Calculated properties

Task: estimate the PET-MAD-S 1.6 (machine-learned potential) result for MgZnSSe (space group Pmm2) (at 0.5 GPa).
Answer: volume 22.5 Å³/atom

Q: What does SOGGA give for YLaAl4 (space group F-43m) (on the lattice of YScAl4)?
A: The density of states within about 0.2 eV of the Fermi level is 0.648 states/eV per atom.

Q: What does r²SCAN+rVV10 give for LaScCu2O4 (space group P-3m1)?
A: The calculated band gap is 2.53 eV.

Task: estimate the r²SCAN result for TaSe2F (space group Imma).
Answer: energy of formation -1.20 eV/atom

Task: estimate the SevenNet-l3i5 (machine-learned potential) result for ordered Mg0.8Zn0.2Te (space group R3m).
Answer: energy of formation -0.79 eV/atom

Q: What does GGA-PBEsol give for chalcopyrite CuGaSe2 (+2.25% biaxial strain in the (110) plane, other dimensions held)?
A: The energy relative to the unstrained cell is 10.62 meV/atom and the mean in-plane stress, positive in tension is 3.343 GPa.

Task: estimate the LAK result for NbCdCl4 (space group C2/m).
Answer: density of states within about 0.2 eV of the Fermi level 0.216 states/eV per atom

Q: What does r²SCAN give for Ca4GeTe5 (space group I4/mmm) (remark: without LO-TO splitting)?
A: The top optical phonon is 191 cm-1.